{"formula": "Zr3GeO8", "sg": "I-42m", "case": "+2.25% shear strain between [001] and [110]", "xc": "PET-OMat-S (machine-learned potential)", "strain energy [meV atom⁻¹]": 0.502, "tangential stress [GPa]": 0.620}
{"formula": "wolframite-type InVO4", "sg": "P2/c", "case": "-1.5% biaxial strain in the (100) plane", "xc": "PBEsol", "strain energy [meV atom⁻¹]": 3.764, "average in-plane stress (tensile positive) [GPa]": -3.707}
{"formula": "AcAgOSe", "sg": "P4/nmm", "case": "+1.5% equibiaxial strain in (110)", "xc": "r2SCAN", "strain energy [meV atom⁻¹]": 3.398, "average in-plane stress (tensile positive) [GPa]": 1.664}
{"formula": "ordered Cd0.5Hg0.5S", "sg": "I-42d", "case": "+1.5% equibiaxial strain in (100)", "xc": "Stillinger-Weber (force field)", "strain energy [meV atom⁻¹]": 3.417, "average in-plane stress (tensile positive) [GPa]": 1.440}
{"formula": "Ga4P3As", "sg": "P3m1", "case": "+0.5% biaxial strain in the (11-20) plane", "xc": "PBEsol", "strain energy [meV atom⁻¹]": 0.568, "average in-plane stress (tensile positive) [GPa]": 0.875}
{"formula": "beta-MoSi2", "sg": "P6222", "case": "+2.4% biaxial strain in the (10-10) plane, other dimensions held", "xc": "PET-OMat-S+D3(BJ) (machine-learned potential)", "strain energy [meV atom⁻¹]": 24.20, "average in-plane stress (tensile positive) [GPa]": 11.60}
{"formula": "In2Al2N3P", "sg": "Cm", "case": "+1.5% uniaxial strain along [001], other dimensions held", "xc": "r2SCAN", "strain energy [meV atom⁻¹]": 2.310, "uniaxial tensile stress (negative in compression) [GPa]": 3.191}
{"formula": "InAl3As2Sb2", "sg": "R3m", "case": "-1.5% biaxial strain in the (0001) plane", "xc": "LDA", "strain energy [meV atom⁻¹]": 5.010, "average in-plane stress (tensile positive) [GPa]": -2.054}
{"formula": "MgV2O6 (magnesium metavanadate)", "sg": "C2/m", "case": "-2.4% axial strain in the [100] direction", "xc": "PBEsol", "remark": "doubtful: a label or description may not fit the structure that was computed", "strain energy [meV atom⁻¹]": 0.682, "uniaxial tensile stress (negative in compression) [GPa]": -0.676}
{"formula": "ordered Ga0.5Al0.5As0.5Sb0.5", "sg": "Pmm2", "case": "-1.5% equibiaxial strain in (001)", "xc": "LAK", "strain energy [meV atom⁻¹]": 3.607, "average in-plane stress (tensile positive) [GPa]": -1.553}
{"formula": "Ta2O5 (tantalum pentoxide)", "sg": "Cmmm", "case": "-1% equibiaxial strain in (001)", "xc": "LDA", "strain energy [meV atom⁻¹]": 5.468, "average in-plane stress (tensile positive) [GPa]": -6.660}
{"formula": "BaSbO3", "sg": "R-3", "case": "-2.25% biaxial strain in the (11-20) plane, other dimensions held", "xc": "SevenNet-0 (machine-learned potential)", "strain energy [meV atom⁻¹]": 14.63, "average in-plane stress (tensile positive) [GPa]": -6.895}
{"formula": "HgZn5S4Te2", "sg": "R3", "case": "applied [11-20]–[0001] shear of +4.5%", "xc": "PET-OMAD-S (machine-learned potential)", "strain energy [meV atom⁻¹]": 3.048, "tangential stress [GPa]": 0.954}
{"formula": "ScZrTaO6", "sg": "P4_2nm", "case": "-1.2% equibiaxial strain in (001)", "xc": "r2SCAN", "strain energy [meV atom⁻¹]": 4.058, "average in-plane stress (tensile positive) [GPa]": -4.508}
{"formula": "Ba3Lu4O9", "sg": "R3", "case": "applied [1-100]–[0001] shear of +0.75%", "xc": "r2SCAN", "strain energy [meV atom⁻¹]": 0.126, "tangential stress [GPa]": 0.334}
{"formula": "ordered Mg0.5Zn0.5O", "sg": "Cmmm", "case": "-0.5% equibiaxial strain in (001)", "xc": "WC", "strain energy [meV atom⁻¹]": 0.229, "average in-plane stress (tensile positive) [GPa]": -0.574}
{"formula": "rock-salt scandium nitride", "case": "(110)-plane biaxial strain: +3%, cell clamped out of plane", "xc": "r2SCAN", "strain energy [meV atom⁻¹]": 32.34, "average in-plane stress (tensile positive) [GPa]": 14.23}
{"formula": "SnGe4", "sg": "R3m", "case": "+1.6% uniaxial strain along [0001]", "xc": "GFN1-xTB (tight binding)", "strain energy [meV atom⁻¹]": 1.723, "uniaxial tensile stress (negative in compression) [GPa]": 1.268}
{"formula": "BeAg2GeS4", "sg": "I-4", "case": "applied [110]–[001] shear of +1.12%", "xc": "mBEEF", "strain energy [meV atom⁻¹]": 0.193, "tangential stress [GPa]": 0.293}
{"formula": "cubic trivanadium silicide", "case": "-0.8% axial strain in the [111] direction", "xc": "MACE-MPA-0 (machine-learned potential)", "strain energy [meV atom⁻¹]": 0.497, "uniaxial tensile stress (negative in compression) [GPa]": -1.581}
{"formula": "InAl3P2As2", "sg": "P-4m2", "case": "+1% uniaxial strain along [110]", "xc": "GFN1-xTB (tight binding)", "strain energy [meV atom⁻¹]": 0.331, "uniaxial tensile stress (negative in compression) [GPa]": 0.492}
{"formula": "alpha-Bi2SeO5", "sg": "Aem2", "case": "+0.8% biaxial strain in the (100) plane", "xc": "rVV10", "strain energy [meV atom⁻¹]": 0.696, "average in-plane stress (tensile positive) [GPa]": 0.836}
{"formula": "Sc3Pt2Al", "sg": "Immm", "case": "-1% equibiaxial strain in (001)", "xc": "MACE-MPA-0 (machine-learned potential)", "strain energy [meV atom⁻¹]": 2.011, "average in-plane stress (tensile positive) [GPa]": -1.708}
{"formula": "LaBrClI", "sg": "Pm", "case": "applied [100]–[010] shear of +2.25%", "xc": "SevenNet-l3i5 (machine-learned potential)", "strain energy [meV atom⁻¹]": 0.905, "tangential stress [GPa]": 0.387}
{"formula": "RbK2H2F", "sg": "I4/mmm", "case": "-0.75% equibiaxial strain in (001)", "xc": "PBEsol", "strain energy [meV atom⁻¹]": 0.371, "average in-plane stress (tensile positive) [GPa]": -0.369}
{"formula": "ilmenite-type calcium stannate", "case": "-3% axial strain in the [11-20] direction", "xc": "r2SCAN", "strain energy [meV atom⁻¹]": 6.262, "uniaxial tensile stress (negative in compression) [GPa]": -4.811}
{"formula": "hexagonal zinc telluride", "sg": "P6_3mc", "case": "(11-20)-plane biaxial strain: +3%, cell clamped out of plane", "xc": "PBEsol", "strain energy [meV atom⁻¹]": 17.39, "average in-plane stress (tensile positive) [GPa]": 3.114}
{"formula": "ordered Ge0.25Si0.75", "sg": "Cc", "case": "+1.5% axial strain in the [100] direction", "xc": "PET-OMat-S (machine-learned potential)", "strain energy [meV atom⁻¹]": 1.847, "uniaxial tensile stress (negative in compression) [GPa]": 1.952}
{"formula": "MoSi2-type Ti2Pd", "case": "(100)-plane biaxial strain: -4.5%, cell clamped out of plane", "xc": "PET-OMat-S (machine-learned potential)", "strain energy [meV atom⁻¹]": 65.19, "average in-plane stress (tensile positive) [GPa]": -15.97}
{"formula": "NaAg4Cl5", "sg": "I4/mmm", "case": "-0.75% uniaxial strain along [001]", "xc": "PBEsol", "strain energy [meV atom⁻¹]": 0.173, "uniaxial tensile stress (negative in compression) [GPa]": -0.363}
{"formula": "Zn5SSe4", "sg": "R3m", "case": "-2.4% biaxial strain in the (11-20) plane", "xc": "Stillinger-Weber (force field)", "strain energy [meV atom⁻¹]": 9.752, "average in-plane stress (tensile positive) [GPa]": -3.049}
{"formula": "Sr4GeTeI2", "sg": "P2/m", "case": "+1.5% axial strain in the [100] direction", "xc": "PBEsol+D3(BJ)", "strain energy [meV atom⁻¹]": 0.863, "uniaxial tensile stress (negative in compression) [GPa]": 0.610}